First-principles data

wurtzite AlN (space group P63mc, no. 186), osmium substitutional on aluminum, charge 0, spin 1/2, about Cs symmetry, nucleus: Al with 4 N at 1.88 to 1.91 Å, 3.25 Å from the atom with the most spin / HSE06 / ²⁷Al nuclear quadrupole coupling constant (NQCC) 3.26 MHz / η_EFG 0.46 / Voronoi atomic spin population ρ 0.004 electrons / net s-electron spin within the atom's projector augmented-wave sphere 0.001 electrons / p-orbital spin population in the atom's PAW sphere 0.001 electrons / Nd↑ − Nd↓ in the atom's PAW sphere 0.001 electrons
alpha-Al2O3, lanthanum–vacancy complex (La_Al–V_O), charge -1, spin 1/2, about C1 symmetry, nucleus: Al with 5 O at 1.82 to 2.06 Å, 2.76 Å from the atom with the most spin / PBEsol on HSE06 geometries / ²⁷Al nuclear quadrupole coupling constant (NQCC) -10.3 MHz / Voronoi atomic spin population ρ 0.273 electrons